With r²SCAN+rVV10, we obtain for Sr3Pm2UP6 (space group C2/m) an electron density of states mass of 8.3 m_e, an effective density of conduction states at 300 K of 6e+20 per cm³, a distance to the next conduction band of 0.10 eV, a hole mass of 1.2 m_e, a hole density of states mass of 3.3 m_e and an effective density of valence states at 300 K of 1.5e+20 per cm³.
With r²SCAN+U, we obtain for Li2CrO3 (space group C2/c) a nearest neighbours (Cr–O) of 1.74 Å and a nearest neighbours (Li–O) of 1.96 Å.